DFT results

| Crystal | System | Method | Remark | Arrhenius activation energy of molecular desorption at 250 °C [eV] | log10(k$_{des}$/s⁻¹) for molecular desorption at 150 °C | log10(k$_{des}$/s⁻¹) for molecular desorption at 250 °C | log10(k$_{des}$/s⁻¹) for molecular desorption at 350 °C | log10(k$_{des}$/s⁻¹) for molecular desorption at 450 °C |
|---|---|---|---|---|---|---|---|---|
| amorphous Si3N4 with 4.3 F and 4.3 NH per nm² | HfCl4 adsorbed, 1.16 nm² cell | transition-state theory on HSE06-D3(BJ)//r2SCAN+rVV10 | not checked against measurements; one patch of a glass that a learned potential made; the slab has a lower form | 1.05 | 4.3 | 6.7 | 8.3 | 9.4 |